First-principles data

Q: What does HSE give for Ta_Zr^0 (6-fold site) in monoclinic Zr5TaSb2 (zirconium tantalum antimonide) (space group No. 15) (calculated in a cell of 32 atoms)?
A: The density of states within about 0.4 eV of the Fermi energy is 0.622 states/eV per atom.

Q: What does WC give for In_Al (3-fold site) in hexagonal Ba-Al compound Ba3Al5 (space group No. 194) (on 1 of 20 sublattice sites)?
A: The density of states within about 0.4 eV of the Fermi energy is 0.498 states/eV per atom.